formula  system  theory  remark  result
the aqueous cleavage of the Al-N bond of Al(OH)2(H2O)-NHAl(OH)2(H2O) (a cluster model of AlN) by H2O2 (keeping its O-O bond)  3 further explicit waters, etchant at 1 mol/L, a path on which the metal first binds the new group  ωB97M-V/SMD//B3LYP-D4  this method missed its lab check; includes the metal's uptake of water; the metal may hold too few waters; forms with a further bridge, which can be much lower, were left out  ΔE_elec of the reactant complex vs. separated reactants -94.3 kJ mol⁻¹; relative electronic energy of TS1 (Al–O formation and 2 H transfers, separated reactants taken as zero) -41.0 kJ mol⁻¹; relative electronic energy of the intermediate with the bond uncleaved and a new ligand other than water at the metal center (separated reactants = 0) -87.0 kJ mol⁻¹; electronic energy of the second transition state (Al–N bond breaking with hydrogen transfer) with respect to the isolated reactants -13.7 kJ mol⁻¹; E_el(product complex) − E_el(separated reactants) -120.3 kJ mol⁻¹
the aqueous cleavage of the Si-Si bond of SiHF2-SiH3 (a cluster model of silicon) by F⁻ with NH4⁺  3 further explicit waters, etchant at 1 mol/L, its parts already together, associative path  ωB97M-V/SMD//B3LYP-D4  this method missed its lab check  ΔE_elec of the reactant complex vs. separated reactants -32.4 kJ mol⁻¹; electronic energy of the first transition state relative to the separated reactants (Si-F forms and Si-O forms) -11.1 kJ/mol; electronic energy of adduct IM1 with respect to the separated reactants -50.2 kJ mol⁻¹; ΔE_el(TS2, Si–Si cleavage) vs. separated reactants -10.5 kJ mol⁻¹; electronic energy of the post-cleavage intermediate Int2 (new ligand on the central atom) relative to the separated-reactant asymptote -18.9 kJ mol⁻¹; relative electronic energy of TS3 (transfer of 2 H, separated reactants = 0) -13.1 kJ mol⁻¹
the aqueous cleavage of the Nb-N bond of NbO(OH)2-NHNbO(OH)2 (a cluster model of the oxidised surface of a nitride of Nb) by H3PO4  3 further explicit waters, etchant at 1 mol/L, a path on which the metal first binds the new group  ωB97M-V/SMD//B3LYP-D4  this method missed its lab check; includes the metal's uptake of water; the metal may hold too few waters; forms with a further bridge, which can be much lower, were left out  ΔE_elec of the reactant complex vs. separated reactants -163.9 kJ mol⁻¹; electronic energy of the Nb–O bond-forming first transition state with respect to the separated reactants -153.1 kJ mol⁻¹; relative electronic energy of IM1 with the bond uncleaved and a new non-water group on the metal center (separated reactants as zero) -168.7 kJ mol⁻¹; relative electronic energy of TS2 (H transfer, separated reactants as zero) -140.2 kJ mol⁻¹; electronic energy change from separated reactants to the second intermediate, in which the metal has gained a ligand other than water and the bond is still intact -196.7 kJ mol⁻¹; ΔE_el of the Nb–N bond-breaking transition state TS3 vs. separated reactants -171.6 kJ mol⁻¹
B-O bond cleavage in the borosilicate glass cluster model B(OH)F-OSi(OH)3 by HF together with HCl in aqueous solution  associative route in 1 M pre-associated etchant with 3 extra explicit solvent waters  ωB97M-V/SMD//B3LYP-D4  this method missed its lab check  ΔE_elec of the reactant complex vs. separated reactants -51.9 kJ mol⁻¹; ΔE_el(separated reactants → TS1, B–F formation + H transfer) -42.0 kJ mol⁻¹; electronic energy of adduct IM1 with respect to the separated reactants -81.1 kJ mol⁻¹; relative electronic energy of TS2 (H transfer, separated reactants as zero) -72.5 kJ mol⁻¹; relative electronic energy of the second intermediate (adduct, separated reactants set to zero) -73.9 kJ mol⁻¹; E_el(product complex) − E_el(separated reactants) -83.3 kJ mol⁻¹
water-mediated, AcOH-assisted scission of the Si–N bond in Si(NHSiH3)2(OH)–NHSiH3 (silicon nitride cluster model) in aqueous solution  3 additional explicit water molecules, 1 M etchant, associative mechanism  ωB97M-V/SMD//B3LYP-D4  this method missed its lab check  ΔE_elec of the reactant complex vs. separated reactants -40.2 kJ mol⁻¹; ΔE_el(separated reactants → TS1, Si–O formation + H transfer) -14.0 kJ mol⁻¹; electronic energy of the adduct intermediate relative to the separated reactants -46.1 kJ mol⁻¹; TS2 electronic energy (Si-N bond breaks, vs. free reactants) -38.3 kJ mol⁻¹; E_el(product complex) − E_el(separated reactants) -76.0 kJ mol⁻¹
Si-O bond scission in Si(CH3)2(OH)-OSiH3 (low-k OSG cluster model) by aqueous HF in the presence of HCl  associative route in 1 M pre-associated etchant with 3 extra explicit solvent waters  ωB97M-V/SMD//B3LYP-D4  this method missed its lab check  ΔE_elec of the reactant complex vs. separated reactants -47.4 kJ mol⁻¹; ΔE_el(separated reactants → TS1, Si–F formation + H transfer) -1.7 kJ mol⁻¹; electronic energy of adduct IM1 with respect to the separated reactants -16.9 kJ mol⁻¹; relative electronic energy of TS2 (H transfer, separated reactants as zero) -10.2 kJ mol⁻¹; relative electronic energy of the second intermediate (adduct, separated reactants set to zero) -15.6 kJ mol⁻¹; E_el(TS3, Si–O breaking and H transfer) − E_el(separated reactants) -12.1 kJ mol⁻¹
wet-etch cleavage of the Si-O bond of Si(CH2CH2CF3)(OH)2-OSiH3 by HF2⁻ in water (cluster stand-in for a low-k film or silane monolayer)  3 additional explicit water molecules, 1 M etchant, associative mechanism  ωB97M-V/SMD//B3LYP-D4  this method missed its lab check  ΔE_elec of the reactant complex vs. separated reactants -48.8 kJ mol⁻¹; electronic energy of the Si–F bond-forming first transition state with respect to the separated reactants -19.8 kJ mol⁻¹; electronic energy of the adduct intermediate relative to the separated reactants -35.0 kJ mol⁻¹; electronic energy of the second transition state (Si–O bond breaking with hydrogen transfer) with respect to the isolated reactants -28.6 kJ mol⁻¹; E_el(product complex) − E_el(separated reactants) -57.7 kJ mol⁻¹